{"formula": "Pd2As", "sg": "#38", "xc": "DFT (r2SCAN)", "E_form [eV atom⁻¹]": -0.31}
{"formula": "Cu2F3", "sg": "#44", "xc": "r2SCAN+U", "E_form [eV atom⁻¹]": -1.54}
{"formula": "Co3PtN", "sg": "Pm-3m", "xc": "DFT (r2SCAN)", "E_form [eV atom⁻¹]": -0.04}
{"formula": "BaAg2Al3", "sg": "#191", "xc": "DFT (r2SCAN)", "E_form [eV atom⁻¹]": -0.26}
{"formula": "YAuSnSe3", "sg": "#62", "xc": "r2SCAN+rVV10", "E_form [eV atom⁻¹]": -1.01}
{"formula": "Li2Cu2NpS4", "sg": "#12", "xc": "DFT (r2SCAN)", "E_form [eV atom⁻¹]": -1.22}
{"formula": "EuCd(OH)2Cl2", "sg": "#156", "xc": "DFT (r2SCAN)", "E_form [eV atom⁻¹]": -1.77}
{"formula": "C5H7Cl3O", "sg": "P21/c", "xc": "r2SCAN+rVV10", "E_form [eV atom⁻¹]": -0.24}
{"formula": "Rb3LaBr6", "sg": "#14", "xc": "r2SCAN+rVV10", "E_form [eV atom⁻¹]": -2.11}
{"formula": "ScPdSn2", "sg": "#123", "xc": "DFT (r2SCAN)", "E_form [eV atom⁻¹]": -0.54}
{"formula": "CaAuSn", "sg": "#62", "xc": "DFT (r2SCAN)", "E_form [eV atom⁻¹]": -0.80}
{"formula": "ZrMnP", "sg": "#189", "xc": "DFT (r2SCAN)", "E_form [eV atom⁻¹]": -1.07}
{"formula": "CuAuSe4", "sg": "#13", "xc": "DFT (r2SCAN)", "E_form [eV atom⁻¹]": -0.11}
{"formula": "Cs2SrPu3O12", "sg": "#166", "xc": "DFT (r2SCAN)", "E_form [eV atom⁻¹]": -2.58}
{"formula": "CaTiO3", "sg": "#99", "xc": "DFT (r2SCAN)", "E_form [eV atom⁻¹]": -3.39, "measured": "CaTiO3 (Pnma): formation enthalpy = -1660 kJ/mol (298 K)"}
{"formula": "Cs3Ho3PuS8", "sg": "#166", "xc": "r2SCAN+rVV10", "E_form [eV atom⁻¹]": -2.10}
{"formula": "LiDyP4O12", "sg": "C2/c", "xc": "DFT (r2SCAN)", "E_form [eV atom⁻¹]": -2.68}
{"formula": "LaCoAl", "sg": "#12", "xc": "DFT (r2SCAN)", "E_form [eV atom⁻¹]": -0.32}
{"formula": "Y2I2Cl", "sg": "C2/m", "xc": "r2SCAN+rVV10", "E_form [eV atom⁻¹]": -1.60}
{"formula": "CsPtSn2", "sg": "#63", "xc": "DFT (r2SCAN)", "E_form [eV atom⁻¹]": -0.48}
{"formula": "Sc3PtAu2In3", "sg": "#189", "xc": "DFT (r2SCAN)", "E_form [eV atom⁻¹]": -0.85}
{"formula": "Ag2MnSiSe4", "sg": "#31", "xc": "r2SCAN+rVV10", "E_form [eV atom⁻¹]": -0.46}
{"formula": "LaGeSi", "sg": "#74", "xc": "DFT (r2SCAN)", "E_form [eV atom⁻¹]": -0.72}
{"formula": "Rb3Sm2TmTe6", "sg": "C2/m", "xc": "r2SCAN+rVV10", "E_form [eV atom⁻¹]": -1.65}